Calculations on Ag2CuAl2 (I4/mmm) with DFT (PBEsol) yield a mean atomic volume of 14.8 Å³ per atom.
Calculations on monoclinic Cu3In2AlO6 (C2/m, monoclinic) (+2% uniaxial strain along [100]) with optB88-vdW yield an E_strained − E_unstrained of 3.574 meV/atom and a uniaxial normal stress (compression negative) of 4.565 GPa.
Calculations on tetragonal CoNiSi4 (P4/mmm, tetragonal) (-4.5% biaxial strain in the (001) plane, other dimensions held) with DFT (PBEsol) yield a DOS near E_F (about ±0.2 eV) of 0.169 states/eV per atom, an E_strained − E_unstrained of 73.23 meV/atom and a mean in-plane stress (negative in compression) of -23.10 GPa.
Calculations on cubic PbZrO3 with DFT (PBEsol) yield an average electron effective mass of 0.27 m0.
Calculations on bcc V (+1.5% biaxial strain in the (110) plane) with EAM (force field) yield an E_strained − E_unstrained of 3.828 meV/atom and a mean in-plane stress (negative in compression) of 2.911 GPa.
Calculations on cubic Nb2CoAl (F-43m, cubic) with DFT (PBE) yield a DOS near E_F (about ±0.2 eV) of 1.188 states/eV per atom, an average Fermi velocity of 2.085 10⁵ m/s, a spin polarisation near the Fermi level of -41.37 % and a maximum local spin moment of 0.894 Bohr magnetons.
Calculations on orthorhombic ScGaAlN3 (Imm2, orthorhombic) with DFT-LDA yield a mean atomic volume of 9.5 Å³ per atom.
With DFT (PBE), we obtain for monoclinic InCu7O4 (C2/m, monoclinic) (+2.25% biaxial strain in the (001) plane, other dimensions held) an E_strained − E_unstrained of 5.121 meV/atom and a mean in-plane stress (negative in compression) of 3.304 GPa.